[r2SCAN meta-GGA] zinc-blende Si0.5Ge0.5, Ag in an interstitial position, atomically ordered alloy, minimum-energy site along the migration pathway (remark: not checked against measurements): relaxation volume for q = +1, E_F at the VBM = 16.7 Å^3, Ω_rel for q = +1 with E_F at the conduction-band minimum = 13.9 Å^3
[scalar-relativistic ωB97M-V] La–Au pair (neutral atoms, isolated), lowest unrestricted SCF solution located (remark: unlike r2SCAN's): 2M_S at R = 0.8 Å = 4, 2M_S at R = 2.2 Å = 0.00, 2M_S at R = 2.4 Å = 0.00
[RPBE//rev-vdW-DF2] reaction Co(iPr-amd)2(g) + AlH(CH3)2(g) → CoAl(s) + 2 CH3CN(g) + 5 C2H4(g) + 2 HCN(g) + 5/2 H2(g) + 2 CH4(g), iPr-amd: N,N'-diisopropylacetamidinate (remark: this method missed its lab check, putting depositions too far uphill): ΔE_elec of reaction = 4.13 eV, Δ_rG at 200 °C, p_i = 1 bar for every gas = -5.21 eV, Δ_rG at 300 °C, p_i = 1 bar for every gas = -6.90 eV, Δ_rG at 400 °C, p_i = 1 bar for every gas = -8.58 eV
[LAK on r²SCAN geometries] Mg-doped InAs (F-43m, 6.6×10²⁰ cm⁻³, 3.7% of In sites substituted), non-SOC calculation, ordered array of charge-neutral dopants, undoped r2SCAN+rVV10 cell parameters (remark: the same calculation in HSE06 missed its lab check): calculated energy gap change of the dopant-free host with an equal number of holes in a homogeneous neutralizing background = 0.005 eV, optical gap widening in a charged cell of the undoped host with as many holes and a uniform negative background = 0.387 eV, hole effective mass from the plasma frequency (undoped host in jellium, same p) = 0.497 m_e, bare plasma energy of the undoped host with the same number of holes in jellium = 1.35 eV
[rev-vdW-DF2] β-Si3N4(0001) with 6.0 NH2 and 6.0 NH per nm², band of the skeletal bend at CH bonded to two C and Hf (the lower in wavenumber of 2 such; 2 modes per cell) at the reacting site after the step N-H* + HfCp(NMe2)3 → N-Hf(C5H5)(NMe2)2* + HNMe2, 1.5 nm² cell (remark: not checked against measurements; the product may have lower forms): IR band intensity per simulation cell (electric field along the surface normal) = 4.1 km/mol
[DD-PBE0] substitutional fluorine impurity (F_O) in an amorphous oxide of Ga and Zn in the atomic ratio 2:1, O site, originally CN = 3 with r(O–Ga) = 1.85, 1.90, 1.90 Å (remark: a learned potential made the glass; not checked against measurements; one site in one model): (−/+) level's depth below the conduction band minimum = 0.45 eV
[r²SCAN+rVV10] (2×1)-reconstructed Si(100) surface with each dimer capped by one NH2 and one H and all NH2 on the same side of the row, band of the rock of NH2 bonded to Si (the higher in wavenumber of 2 such; one mode per cell) at the reacting site after the step N-H* + MoO2Cl2 → N-MoO2Cl* + HCl, 1.2 nm² surface cell (remark: not checked against measurements; this method's intensities are noisy on Si and Ge, and weak ones by twofold or more; the product may have lower forms): IR band intensity per simulation cell (electric field along the surface normal) = 0.0 km/mol
[ωB97M-V//ωB97X-D3(BJ)] dissociative electron capture by gaseous InOI to give InI + O⁻ (remark: not checked against measurements): thermochemical threshold at 0 K = 0.76 eV
[transition-state theory on optB88-vdW//r²SCAN+rVV10] bare (110) face of tungsten, Hf(NO3)4 adsorbed on a full inhibitor layer of acetic acid (bound by AcOH → C2H3O2* + ½ H2; 7.4 per nm²), cell footprint 1.48 nm², gas pressure set to 10 Pa (remark: not checked against measurements; the adsorbed precursor is ionized, so this holds only at about one per cell; with estimated vibrations): log10 of the equilibrium site occupancy (fraction of sites) by the intact molecule at 250 °C, neglecting reactions = -3.8
[PBE0-D3(BJ)] gaseous LaCp2(NEtMe): shortest La–C bond distance between the central atom and a ligand = 2.781 Å, longest La-C bond length, centre to ligand = 2.861 Å, La-N bond length (central atom to ligand) = 2.264 Å, partial charge on the central La from IAO population analysis = 1.14 e, central-atom La charge from Bader charge analysis = 1.92 e
[HSE06 hybrid DFT] m-ZrO2, vacancy–F defect pair (Va_O–F_O), lowest-energy structure taken separately for each charge (remark: not checked against measurements): lowest principal elastic dipole moment at charge +1 and E_F = E_v (positive sign: defect expands the lattice) = -3.8 eV, intermediate principal value of the elastic dipole tensor (positive = expansive) for charge state +1, Fermi level at the VBM = 1.5 eV, P_1 in the +1 charge state for E_F = E_v (elastic dipole principal values ordered P_1 ≥ P_2 ≥ P_3, positive for dilatation of the crystal) = 2.7 eV
[r²SCAN+rVV10//rev-vdW-DF2] CH3 adsorbed on Ru/Si-terminated CsCl-type RuSi(110), supercell area of 0.97 nm² (remark: not checked against measurements; the surface itself rearranges; a forced packing, past saturation): adsorption energy per adsorbate averaged over the adlayer, 11.3 per square nanometre, negative if bound = -1.25 eV, adsorption energy per adsorbate averaged over the adlayer, 12.3 per square nanometre, negative if bound = -1.08 eV
[rev-vdW-DF2//r²SCAN+rVV10] pristine (100) surface of TiN, reaction MoOCl4 → MoOCl3* + Cl*, surface cell area 1.16 nm² (remark: r2SCAN+rVV10 missed its lab check on barriers; other bonds change too; the adsorbed molecule has a nearly broken bond): activation barrier relative to the adsorbed state = 0.57 eV
[rev-vdW-DF2] the reaction SiF4* → SiF3* + F* on Si-terminated tetragonal MoSi2(112) precovered with 14.5 F per nm², 1.24 nm² cell (remark: this method missed its lab check on clean surfaces' barriers; the layer has a lower arrangement that the search missed; the surface itself rearranges; counts from the reactant's rearranged layer; the top may be too high, as its layer is in a higher form than the reactant's; may include a further rebuilding of the surface; only an estimate, as no saddle converged): E_TS relative to the gas-phase reactant = 3.03 eV, change in transition-state energy from the clean surface, with both energies relative to the gas = 2.41 eV
[r2SCAN meta-GGA] wurtzite AlN with B on 4.17% of the cation sites and Lu on 4.17% of the cation sites, stress-free, one quasi-random Al44B2Lu2N48 cell, single domain (remark: the same calculation in r2SCAN+rVV10 missed its lab check): piezoelectric coefficient d33 = 5.3 pm/V, piezoelectric coefficient d31 = -2.2 pm/V, piezoelectric coefficient d15 = -2.3 pm/V, clamped-film piezoelectric coefficient d33,f along c = 4.00 pm/V
[a collision-limit estimate on ωB97M(2)//PBE0-D3(BJ)] gas-phase reaction [BH2Me]2 → 2 BH2Me (remark: not checked against measurements): upper bound on log10(k∞/s⁻¹) at 200 °C = 4.6, upper bound on log10(k∞/s⁻¹) at 300 °C = 7.1, upper bound on log10(k∞/s⁻¹) at 400 °C = 8.9
[r2SCAN meta-GGA] α-quartz SiO2, H–C defect pair (H_i–C_Si), in the q = +1 charge state: atoms-in-molecules (AIM) charge of one silicon atom 3.1 Å from the defect's center = 3.24 e, atoms-in-molecules (AIM) charge of one oxygen atom 3.1 Å from the defect's center = -1.61 e, atoms-in-molecules (AIM) charge of one oxygen atom 3.2 Å from the defect's center = -1.62 e, atoms-in-molecules (AIM) charge of one oxygen atom 3.5 Å from the defect's center = -1.62 e, atoms-in-molecules (AIM) charge of one silicon atom 3.6 Å from the defect's center = 3.23 e, avg. Bader charge (2 O sites, 3.7 Å from defect center) = -1.62 e
[r²SCAN+rVV10] amorphous TiO2 film surface with an areal OH density of 4.1/nm², reaction [C4H9S]* + Ru(tmm)(CO)3 → [C4H9S]Ru(tmm)(CO)2* + CO (Ru(tmm)(CO)3 = tricarbonyl(trimethylenemethane)ruthenium) at a full inhibitor layer of butanethiol (bound by BuSH + OH* → C4H9S* + H2O; 2.7 per nm²), surface cell area 1.46 nm² (remark: not checked against measurements; one patch of a glass that a learned potential made): final-state energy with products adsorbed, relative to reactants at infinite separation = 0.38 eV, overall reaction energy, separated reactants to separated products = 0.34 eV
[r²SCAN+rVV10] H-Ge(100) surface (2×1, 1 H on each dimer atom), etch step (*Ge)2(*GeH)GeF + HF(g) + NH3(g) → (*Ge)(*GeH)GeF2 + *GeH + NH3(g) (HF breaking the Ge-Ge back bond, with NH3 as the proton's relay), cell area 1.28 nm² (remark: its k-points omit Γ, so the gap may be too wide; the saddle covers only a later part of the step): calculated band gap of the thin slab at the transition state, including surface states = 1.37 eV
[r²SCAN+rVV10] short-circuited Cu/PbZr0.5Ti0.5O3/Cu heterostructure (tetragonal P4mm film, all layers (001)-oriented), 17 cation planes thick, ending in PbO, ordered alloy, fcc Cu strained to fit the film, single domain (remark: not checked against measurements; an interface reacted): out-of-plane polarisation P_⊥ (film-centre structure, zero field) = 84.7 μC/cm², D at the film center = 84.6 μC/cm², mid-film ε_⊥ (vs. bulk clamped to the film's in-plane lattice) = 0.1 %
[r²SCAN on HSE06 geometries] ZnO, substitutional As on the Zn site, charge state +2, total spin 1/2, approximate point group C3v (remark: this charge is never the stable one): total spin population on the As atoms = 0.21 electrons, total spin population on the O atoms = 0.70 electrons, total spin population on the Zn atoms = 0.10 electrons
[HSE06//r²SCAN+rVV10] fluorinated monoclinic HfO2(001), with 7.6 bridging F per nm² (remark: one of several forms of this termination; the surface is metastable, as it has a lower form; a thin slab's edges, which may be those of its other face): energy of the top of the valence band relative to the vacuum level = -8.86 eV, CBM vs. vacuum = -2.90 eV
[r²SCAN on r²SCAN+rVV10 geometries] α-Al2O3 (0001) (hydroxylated, bridging OH: 15.3 nm⁻²), C atom (in C10H14IrO4; bonded to H and 2 C; C-C 1.40 Å) of the adsorbed product of the step O-H* + Ir(acac)3 → O-Ir(acac)2* + Hacac, adsorption density 0.73 nm⁻² (remark: the product may have lower forms): atoms-in-molecules (AIM) charge on C in the ground state = 0.10 e, Bader charge on C in the core-hole state, including the charge of the hole = -1.27 e, adsorbate's uptake of Bader electrons in response to core ionisation (overstates the charge transfer) = 0.20
[DFT (PBEsol)] cubic BAs, diffusion of interstitial H, path: the lowest for long-range travel, charge +1 (remark: not checked against measurements): minimum eigenvalue of ΔP_ij = P_ij(saddle) − ⟨P_ij(ground state)⟩, averaged over orientations, P being the elastic dipole tensor (positive for expansion) = -5.1 eV, intermediate principal component of the activation elastic dipole, saddle point minus orientation-averaged ground state (positive if it expands the crystal) = -2.3 eV, maximum eigenvalue of the elastic dipole difference P_saddle − ⟨P_gs⟩, with ⟨ ⟩ the average over orientations (positive = expansive) = -1.3 eV
[r²SCAN + Boltzmann transport] fcc Rh(100) with one surface Rh vacancy per cell, slab cell with in-plane area A = 116 Å^2 (remark: this method missed its lab check): complement of the specularity parameter, 1 - p (0 for specular scattering) = 0.635, surface-scattering contribution to the resistivity–thickness product per surface, thick-film limit = 4.23 μΩ cm nm, diffuse electron scattering cross section per defect = 26.1 Å², resistivity-thickness product increment from surface defects, per unit areal density (1 nm⁻²), referenced to the clean surface = 1.74 μΩ cm nm
[binary-encounter-Bethe (BEB) theory on Hartree-Fock orbitals with an ωB97M-V threshold] gaseous BiPh2, name: diphenylbismuth (remark: not checked against measurements): ionization rate constant K_iz for Maxwellian electrons at T_e = 2 eV = 1.7e-15 m³/s, ionization rate constant K_iz for Maxwellian electrons at T_e = 3 eV = 9.9e-15 m³/s, ionization rate constant K_iz for Maxwellian electrons at T_e = 5 eV = 5.1e-14 m³/s, ionization rate constant K_iz for Maxwellian electrons at T_e = 10 eV = 2.3e-13 m³/s
[HSE06 ΔSCF] SiO2/Si(001) stack (structure 2), O atom (bonded to 2 Si at 1.62 to 1.64 Å with an angle of 139°; 3.2 Å from the defect's centre; 1.6 Å into the amorphous SiO2 from the interface) at a Si dangling bond (backed by three Si, a centre of the Pb family) (charge -1; 1.2 Å into the Si from the interface) in a stack (remark: atoms' shifts narrowly missed their lab check; one small model of the interface): change in the same atom's O 1s binding energy on introducing the defect = -0.76 eV
[r2SCAN meta-GGA] interfacial C in the Cu(111)/N-TaN(0001) coincidence interface (N-terminated TaN, WC structure type), one solute per 0.66 nm² of interface, lattice-matched at 4:3 surface cells with a 30° twist, mismatch strain of -0.6% and -0.6% taken up by TaN (remark: not checked against measurements; an idealized interface, with no sites tried inside the TaN): segregation energy at the most stable site, relative to an interstitial site in bulk Cu (negative = favorable segregation) = -0.33 eV
[r²SCAN with spin–orbit coupling + a Boltzmann size-effect model] C14 ReBe2, Fuchs–Sondheimer p = 0, no grain-boundary scattering, averaged over orientations (remark: not checked against measurements; its bulk resistivity comes from a calculation that missed its lab check): resistivity of a 5 nm wide square wire at 295 K = 37.6 uOhm cm, resistivity of a 10 nm wide square wire at 295 K = 27.0 uOhm cm, resistivity of a 20 nm wide square wire at 295 K = 21.8 uOhm cm, resistivity of a 50 nm wide square wire at 295 K = 18.9 uOhm cm
[r2SCAN meta-GGA] amorphous In-Ga-Zn oxide (In:Ga:Zn = 2:1:1), Zn atom (bonded to 4 O; to 5 O without the defect; 3.09 Å from the defect) at an O vacancy (charge +2; the missing O was bonded to 1 In, 2 Ga and 1 Zn; nearest metals Ga at 2.1 Å, Ga at 2.2 Å, In at 2.7 Å, Ga at 3.0 Å and Zn at 3.1 Å) (remark: not checked against measurements; a learned potential made the glass; includes a lasting rearrangement of the glass; without the cell's charged background, about 0.2 eV higher per unit of positive charge; with the core hole its sign may differ): ΔE_B(Zn 1s, initial state) with respect to the pristine-film Zn average = -0.17 eV, initial-state Zn 1s core-level binding energy shift relative to the same atom in the defect-free structure = -0.19 eV
[PBE0-D3(BJ)//ωB97X-D3(BJ)] dissociative electron attachment to gas-phase SnCl4(THF) yielding Cl and SnCl3(THF)⁻ as a loosely bound ion–neutral complex, thf: tetrahydrofuran (remark: not checked against measurements): thermochemical threshold at 0 K = -0.36 eV
[RPBE//rev-vdW-DF2] reaction 2 MoOF4(g) + 3/2 SiH4(g) → Mo(s) + MoO2F2(g) + 3/2 SiF4(g) + 3 H2(g) (remark: this method missed its lab check, putting depositions too far uphill): ΔE_elec of reaction = -5.14 eV, Δ_rG at 200 °C, p_i = 1 bar for every gas = -6.17 eV, Δ_rG at 300 °C, p_i = 1 bar for every gas = -6.37 eV, Δ_rG at 400 °C, p_i = 1 bar for every gas = -6.57 eV